RhAuSb6 in C2/m was studied in r2SCAN+rVV10, where its electron occupation of the 4d subshell per rhodium atom equals 8.4, its mean energy of the filled rhodium 4d states measured from the Fermi level equals -3.28 eV, its electron occupation of the 5d subshell per gold atom equals 9.5, its mean energy of the filled gold 5d states measured from the Fermi level equals -5.68 eV, its electron occupation of the 5s subshell per antimony atom equals 1.7 and its mean energy of the filled antimony 5s states measured from the Fermi level equals -9.76 eV.

Pt₃Cu₂Ag in P-3m1 was studied in r2SCAN meta-GGA, where its electron occupation of the 5d subshell per platinum atom equals 9.1, its mean energy of the filled platinum 5d states measured from the Fermi level equals -3.27 eV, its electron occupation of the 3d subshell per copper atom equals 9.8, its mean energy of the filled copper 3d states measured from the Fermi level equals -2.27 eV, its electron occupation of the 4d subshell per silver atom equals 9.9 and its mean energy of the filled silver 4d states measured from the Fermi level equals -4.67 eV.

Within r2SCAN+U+rVV10, RbCu₂NiCl₈ in P-3 is found to have an electron occupation of the 3p subshell per chlorine atom of 5.5 and a mean energy of the filled chlorine 3p states measured from the Fermi level of -1.96 eV.

TiCo₄Ga₅ in P4/mmm was studied in r2SCAN meta-GGA, where its electron occupation of the 4p subshell per gallium atom equals 2.4 and its mean energy of the filled gallium 4p states measured from the Fermi level equals -4.33 eV.